DFT results

According to r2SCAN+U+rVV10, PdCrF6 (P-1) has a formation energy of -2.22 eV/atom.